Simulation summary

- CSe₂ (space group Pnma): r2SCAN+rVV10 ΔH_f 0.68 eV atom⁻¹